Calculated properties

formula, system, method, remark, "binding energy of the Co 2p3/2 photoemission line (zero at the Fermi level, calibrated using one measured line) [eV]"
adsorbate-free Co (0001) facet, "surface Co atom (bonded to 9 Co, and to 2 O of the adsorbate; 0.3 Å above the adsorbate-free surface's top heavy atom) beside the adsorbed product of the step O2 → O* + O* (O2 dissociates at its O-O bond), 1.19 nm⁻² coverage", r2SCAN ΔSCF on r2SCAN+rVV10 geometries, "its calibration, in a metal, may not carry over; the product may have lower forms; about the mean of a spin-split line", 778.47